At the r2SCAN level, NiGeTe (Pmn21) shows a reflectivity (450 nm) of 59 %, a reflectivity (550 nm) of 59 %, a reflectivity (633 nm) of 60 % and a reflectivity (650 nm) of 60 %.